First-principles data

tetragonal LaPd6Sn(201) (P4/mmm, no. 123) / RPBE (remark: on (201), nearest to La and Pd) / RPBE activation energy for CO2* dissociation: 1.39 eV / DFT-RPBE CO2 dissociation barrier starting from the gas-phase molecule: 0.66 eV / RPBE dissociative adsorption energy of CO2 (adjacent fragments): 0.21 eV / RPBE transition-state energy for CO2 dissociation: 0.66 eV